First-principles data

compound; space group; theory; remark; mean distance from the Ge site to its 4 nearest neighbours [Å]
ordered Ge₁.₅Si₁.₅N₄; C2, no. 5; HSE; -; 1.837
GeC₂N₄; Pn3̄m, no. 224; HSE; doubtful: two programs disagree under PBEsol; 1.765